First-principles data

Crystal; Space group; Case; Functional; Remark; Result
(211) copper surface; #225; slab t = 15.3 Å, (1×1) relaxed, layer spacing at cut d = 0.73 Å, Cu site 2.08 Å below top atom; r2SCAN; -; "out-of-plane displacement Δz from the bulk site (positive outward) -0.03 Å; in-plane displacement from the bulk position 0.03 Å; q_Bader 0.02 e; shortest Cu-Cu interatomic distance 2.435 Å"
NiSi2; -; A step (close-packed, with a square microfacet) on the (111) surface, fluorite structure, unreconstructed, terrace ending in a whole Si-Ni-Si layer, one layer high, from the vicinal (112) surface with terraces 8.8 Å wide, third lowest-energy edge termination in PBEsol at midway chemical potentials, whose least coordinated atom is Ni with 4 neighbours, with 1 fewer Si atom per period than the crystal and its terraces would have, mean over the Ni atoms with 7 neighbours within 2.80 Å; PBEsol; -; "z − z_bulk (z along the outward normal of the vicinal surface) -0.04 Å; average bond length change relative to bulk -1.1 %; centroid of the occupied d-projected DOS with respect to EF -3.27 eV"
CoSi2; -; B step (close-packed, with a triangular microfacet) on the (111) surface, fluorite structure, unreconstructed, terrace ending in a whole Si-Co-Si layer, one layer high, from the vicinal (221) surface with terraces 10.8 Å wide, third lowest-energy edge termination in PBEsol at midway chemical potentials, whose least coordinated atom is Co with 4 neighbours, with 1 fewer Si atom per period than the crystal and its terraces would have, for the Si atom with 7 neighbours within 2.76 Å; PBEsol; -; "z − z_bulk (z along the outward normal of the vicinal surface) -0.06 Å; average bond length change relative to bulk 0.7 %"
ruthenium monoaluminide; #221; step running along the [001] direction on the (110) facet, stepped (320) surface, terraces 10.5 Å across, non-reconstructed one-layer step, edge termination of lowest PBEsol formation energy with chemical potentials halfway between their limits, most undercoordinated atom Al (8 neighbors), Al-enriched by 0.5 atoms per repeat length compared with bulk and terraces, mean for Ru with 10 neighbors inside a 3.09 Å radius; PBEsol; -; "z − z_bulk (z along the outward normal of the vicinal surface) -0.06 Å; average bond length change relative to bulk -1.1 %; centroid of the occupied d-projected DOS with respect to EF -1.91 eV"
Rh; Fm-3m; (110) surface, 16.1 Å slab, relaxed in the 1×1 cell, cut between atomic planes 1.34 Å apart, for the Rh atom 1.20 Å below the outermost atom; r2SCAN; r2SCAN probably overstates the clean faces' magnetism; "out-of-plane displacement Δz from the bulk site (positive outward) 0.03 Å; in-plane displacement from the bulk position 0.00 Å; q_Bader 0.00 e; shortest Rh-Rh interatomic distance 2.619 Å; magnetic moment on the atom 0.49 Bohr magnetons"
(10-11) silicon dioxide surface; #152; α-quartz structure, 16.7 Å slab, relaxed in the 1×1 cell, a corrugated cut whose sides interlock by 0.76 Å, with O outermost on both sides, for the Si atom 1.42 Å below the outermost atom; r2SCAN; "the slab may have begun to change phase, so it may depend on the thickness; the indices depend on the axes' setting, which may be turned 180° about c from the usual one"; "out-of-plane displacement Δz from the bulk site (positive outward) 0.02 Å; in-plane displacement from the bulk position 0.12 Å; q_Bader 3.26 e; nearest Si–O separation 1.617 Å"
C; P63/mmc; (10-10) surface, graphitic structure, 17.0 Å slab, relaxed in the 1×1 cell, a cut that shares one atomic plane's atoms between the two sides, for the outermost C atom; r2SCAN+rVV10; "may depend on the slab's thickness; r2SCAN probably overstates the clean faces' magnetism"; "out-of-plane displacement Δz from the bulk site (positive outward) -0.93 Å; in-plane displacement from the bulk position 1.62 Å; q_Bader -0.02 e; shortest C-C interatomic distance 1.426 Å"
(100) tantalum trialuminide surface; #139; D022 structure, 15.3 Å slab, relaxed in the 1×1 cell, cut between atomic planes 1.92 Å apart, with Ta and Al outermost on both sides, for the Ta atom 1.93 Å below the outermost atom; r2SCAN; -; "out-of-plane displacement Δz from the bulk site (positive outward) 0.00 Å; in-plane displacement from the bulk position 0.00 Å; q_Bader -1.45 e; nearest Ta–Al separation 2.704 Å"
(110) indium(III) antimonide surface; #216; 18.5 Å thick slab, relaxed (1×1) surface cell, cleaved between planes 2.32 Å apart, both surfaces terminated by In and Sb, In atom 2.49 Å below the topmost atom; r2SCAN; -; "out-of-plane displacement Δz from the bulk site (positive outward) 0.11 Å; in-plane displacement from the bulk position 0.03 Å; q_Bader 0.49 e; nearest In–Sb separation 2.851 Å"
(110) magnesia surface; #225; O atom 1.42 Å beneath the outermost atom of a relaxed 1×1 slab, Mg–O-terminated on both sides, thickness 16.3 Å, interlayer spacing 1.48 Å at the cleavage plane; r2SCAN; -; "out-of-plane displacement Δz from the bulk site (positive outward) 0.02 Å; in-plane displacement from the bulk position 0.00 Å; q_Bader -1.68 e; nearest O–Mg separation 1.995 Å"
ruthenium metal; #194; step running along the [-12-10] direction on the (10-10) facet, one-layer step derived from non-reconstructed vicinal (20-21), 8.5 Å terraces capped by a narrowly spaced plane pair, second most energetically favorable edge termination at the PBEsol level, its lowest-coordination site being Ru with 6 nearest neighbors, results for the Ru atom having 11 neighbors inside a 3.15 Å radius; PBEsol; -; "z − z_bulk (z along the outward normal of the vicinal surface) 0.00 Å; average bond length change relative to bulk -1.3 %; centroid of the occupied d-projected DOS with respect to EF -3.38 eV"
(100) platinum dialuminide surface; #225; fluorite-type structure, 17.7 Å slab, relaxed in the 1×1 cell, cut between atomic planes 1.47 Å apart, with Pt outermost on one side and Al on the other, on the side cut with Pt outermost, for the outermost Pt atom; r2SCAN; -; "out-of-plane displacement Δz from the bulk site (positive outward) -0.18 Å; in-plane displacement from the bulk position 0.00 Å; q_Bader -2.04 e; nearest Pt–Al separation 2.462 Å"
tungsten silicide; -; step running along the [1-10] direction on the (110) facet, C11b structure, unreconstructed, one layer high, from the vicinal (3 3 -2) surface with terraces 11.7 Å wide, second lowest-energy edge termination in PBEsol at midway chemical potentials, whose least coordinated atom is Si with 5 neighbours, stoichiometric, mean over the Si atoms with 8 neighbours within 3.13 Å; PBEsol; -; "z − z_bulk (z along the outward normal of the vicinal surface) 0.01 Å; average bond length change relative to bulk -0.1 %"
Mo; Im-3m; kink in the step along [1-11] on the (110) surface, unreconstructed, from the vicinal (11 7 -2) surface with kinks 7.2 Å apart and terraces 8.6 Å wide, mean over the Mo atoms with 10 neighbours within 3.25 Å; PBEsol; -; "z − z_bulk (z along the outward normal of the vicinal surface) -0.08 Å; average bond length change relative to bulk -1.4 %; centroid of the occupied d-projected DOS with respect to EF -2.39 eV"
tantalum metal; #229; step running along the [001] direction on the (110) facet, unreconstructed monatomic step, vicinal (750) surface, terrace width 13.9 Å, Ta atom with coordination number 11 (cutoff 3.41 Å); PBEsol; -; "z − z_bulk (z along the outward normal of the vicinal surface) 0.02 Å; average bond length change relative to bulk 0.0 %; centroid of the occupied d-projected DOS with respect to EF -1.57 eV"
(110) indium(III) phosphide surface; #216; P atom 2.32 Å beneath the outermost atom of a relaxed 1×1 slab, In–P-terminated on both sides, thickness 18.8 Å, interlayer spacing 2.09 Å at the cleavage plane; r2SCAN; -; "out-of-plane displacement Δz from the bulk site (positive outward) -0.01 Å; in-plane displacement from the bulk position 0.01 Å; q_Bader -0.94 e; nearest P–In separation 2.524 Å"
Ir; Fm-3m; kink in the B step (close-packed, with a triangular microfacet) on the (111) surface, unreconstructed, from the vicinal (13 15 7) surface with kinks 9.5 Å apart and terraces 7.8 Å wide, mean over the Ir atoms with 11 neighbours within 3.25 Å; PBEsol; -; "z − z_bulk (z along the outward normal of the vicinal surface) 0.05 Å; average bond length change relative to bulk 0.0 %; centroid of the occupied d-projected DOS with respect to EF -3.60 eV"
nickel monoaluminide; #221; ledge along [011] on the (100) surface terminated by the Al layer, most stable PBEsol step-edge termination at mid-range chemical potentials (least coordinated atom: Al, CN 6), stoichiometric, without reconstruction, 1 layer high, derived from the (2 -1 1) vicinal face with 4.0 Å terraces, atom considered: Al with CN 13 at cutoff radius 2.98 Å; PBEsol; -; "z − z_bulk (z along the outward normal of the vicinal surface) -0.02 Å; average bond length change relative to bulk -0.5 %"
(111) titanium monoaluminide surface; #123; L10 structure, 16.2 Å slab, relaxed in the 1×1 cell, cut between atomic planes 2.31 Å apart, with Ti and Al outermost on both sides, for the outermost Al atom; r2SCAN; r2SCAN probably overstates the clean faces' magnetism; "out-of-plane displacement Δz from the bulk site (positive outward) 0.08 Å; in-plane displacement from the bulk position 0.09 Å; q_Bader -0.71 e; shortest Al-Al interatomic distance 2.812 Å; magnetic moment on the atom 0.01 Bohr magnetons"
(0001) zinc metal surface; #194; slab t = 19.7 Å, (1×1) relaxed, layer spacing at cut d = 2.46 Å, Zn site 2.45 Å below top atom; r2SCAN; -; "out-of-plane displacement Δz from the bulk site (positive outward) -0.13 Å; in-plane displacement from the bulk position 0.00 Å; q_Bader -0.02 e; shortest Zn-Zn interatomic distance 2.608 Å"
cobalt metal; #194; alternating A- and B-type close-packed steps on the (0001) surface, unreconstructed monatomic steps, vicinal (01-14) surface, terrace width 4.2 Å, averaged over the two alternating steps and over Co atoms with coordination number 7 (cutoff 2.92 Å); PBEsol; -; "z − z_bulk (z along the outward normal of the vicinal surface) -0.11 Å; average bond length change relative to bulk -2.0 %; centroid of the occupied d-projected DOS with respect to EF -2.01 eV; magnetic moment on the atom 1.81 Bohr magnetons"
Al; Fm-3m; A step (close-packed, with a square microfacet) on the (111) surface, unreconstructed, one layer high, from the vicinal (223) surface with terraces 11.5 Å wide, for the Al atom with 7 neighbours within 3.41 Å; PBEsol; -; "z − z_bulk (z along the outward normal of the vicinal surface) -0.06 Å; average bond length change relative to bulk -1.0 %"
Al3Sc; -; A step (close-packed, with a square microfacet) on the (111) surface, L12 structure, unreconstructed, one layer high, from the vicinal (223) surface with terraces 11.6 Å wide, lowest-energy edge termination in PBEsol at midway chemical potentials, whose least coordinated atom is Sc with 7 neighbours, with 0.33 more Sc atoms per period than the crystal and its terraces would have, for the Sc atom with 9 neighbours within 3.46 Å; PBEsol; -; "z − z_bulk (z along the outward normal of the vicinal surface) -0.05 Å; average bond length change relative to bulk -0.8 %; centroid of the occupied d-projected DOS with respect to EF -1.32 eV"
nickel; #225; kink in the [011]-directed step bounding the (100) terrace, Ni atom with coordination number 6 (cutoff 2.94 Å) on the unreconstructed (11 -2 1) vicinal surface, kink spacing 7.3 Å, terrace width 9.0 Å; PBEsol; -; "z − z_bulk (z along the outward normal of the vicinal surface) -0.14 Å; average bond length change relative to bulk -2.8 %; centroid of the occupied d-projected DOS with respect to EF -1.62 eV; magnetic moment on the atom 0.77 Bohr magnetons"